Simulation summary

When HfWN (hafnium tungsten nitride) in No. 157 ((11-20)-plane biaxial strain: +2.4%) is calculated with DFT-LDA, the electronic DOS in a window of about ±0.2 eV centered on the Fermi energy is 0.300 states/eV per atom, the strain energy is 24.39 meV atom⁻¹ and the ⟨σ_∥⟩ (tension positive) is 12.17 GPa.